Computed values

At the rev-vdW-DF2 level, body-centered cubic Nb shows a density of states within about 0.2 eV of the Fermi level of 1.540 states/eV per atom and a mean Fermi velocity of 5.581 10⁵ m/s.